| Formula | Symmetry | Case | Method | Remark | Vacuum work function [eV] |
|---|---|---|---|---|---|
| Sn3Ir2(1 0 0) surface | C2/c | 9.9 Å thick | HSE | - | 4.3 |
| Cu5Pd6Ge(0 1 0) surface | Cmmm | 12.6 Å thick | r²SCAN | - | 4.8 |
| NiSeS | R-3m | sheet, 2 layers | r2SCAN+D3(BJ) | - | 5.1 |
| In2AuYb(0 0 1) surface | Cmcm | 7.5 Å thick | GGA-PBEsol | - | 4.0 |
| V3Ti(1 0 1) surface | P4/nmm | 8.7 Å thick | vdW-DF-C09 | - | 3.2 |
| RuPdGa2 | P4/mmm | (110) surface, 6.5 Å film | mBEEF | - | 4.8 |
| Al4NiPtIr2(1 1 0) surface | P4mm | 10.4 Å thick | r²SCAN | - | 5.0 |
| Al2CoRu2(0 0 1) surface | I4/mmm | 14.0 Å thick | HSE | - | 3.4 |
| IrVNbTi(1 1 0) surface | F-43m | 8.7 Å thick | GGA-PBEsol | - | 4.5 |
| TiVFeCo | F-43m | (110) surface, 6.1 Å film | GGA-PBEsol | - | 4.5 |
| Hf5C4N(0 1 0) surface | Immm | 4.6 Å thick | GGA-PBEsol | - | 3.0 |
| MnSbTe | - | sheet | HSE03 | doubtful: this k-mesh is coarse for a metal | 4.6 |
| GaCuAuSc(1 1 0) surface | F-43m | 8.9 Å thick | r2SCAN+SOC | - | 4.1 |
| ordered Ca2AgIn0.5Ga0.5(11-20) surface | R-3m | 10.4 Å thick | HSE | - | 3.2 |
| PdIr4Nb5(1 1 0) surface | P4/mmm | 8.0 Å thick | GGA-PBEsol | - | 4.4 |
| Ti2NbVO8 | Imm2 | (010) surface, 9.8 Å film | MS-B86bl | - | 5.1 |
| AlAu2(0 0 1) surface | Pnma | 13.3 Å thick | HSE | - | 4.8 |
| Cu2AgNi(11-20) surface | R3m | 3.9 Å thick | GGA-PBEsol | - | 4.5 |
| ZnAg2Ca3(1 0 1) surface | P4/mmm | 3.4 Å thick | r²SCAN | - | 3.0 |
| Pd2Ta | - | (001) film, t ≈ 12 Å, outermost Pd atoms replaced with Pt | GGA-PBEsol | - | 5.5 |
| InAgRbCl6(1 0 0) surface | C2 | 3.5 Å thick | GGA-PBEsol | - | 6.1 |
| AlNi4Fe(1 0 0) surface | C2/m | 15.2 Å thick | HSE | doubtful | 3.9 |
| La3Bi2Se | P-3m1 | (10-10) surface, 11.7 Å film | HSE03 | - | 3.1 |
| Co3Al4 | R-3m | (0001) surface, 19.2 Å film | HSE | - | 4.4 |